Simulation summary

(11-20)-oriented HfZrTi₂N₄ surface [R-3m], 7.8 Å film / hybrid DFT (HSE06) / E_vac − EF: 2.76 eV